Calculated properties

formula  symmetry  theory  bulk modulus B [GPa]  experiment
Ti2CSi  Pmn21  PET-OMat-S (machine-learned potential)  160  -
ordered Mg3As0.5P1.5  R-3m  PBEsol  58  -
AgCu  R-3m  EAM (force field)  114  -
Bi3FeNi2S8  R-3m  PET-OMat-S (machine-learned potential)  57  -
D019 Mg3Sn  -  LDA  47  -
BaCd2CTe  P3m1  PET-MAD-S 1.6 (machine-learned potential)  51  -
HfSnS2Se2  P2/m  PBE+D3(BJ)  36  -
CoCu2  I4/mmm  SevenNet-l3i5 (machine-learned potential)  188  -
In3GaTeSe3  P3m1  SevenNet-l3i5+D3(BJ) (machine-learned potential)  24  -
Si6GeC3Sn2  Cm  PET-OMat-S (machine-learned potential)  88  -
ordered Hf0.8Ti0.2N  I4/mmm  PBEsol  282  -
Pd5Pt3  I4/mmm  EAM (force field)  256  -
PbSn4Se5  I4/mmm  PBE  48  -
Cd2Zn4S3Te2Se  Cm  MACE-MPA-0 (machine-learned potential)  46  -
Fe3CoPtNi  P3m1  PET-OMat-S (machine-learned potential)  175  -
cubic InN  -  PBEsol  135  InN (wurtzite, P63mc): bulk modulus = 125 GPa (X-ray diffraction)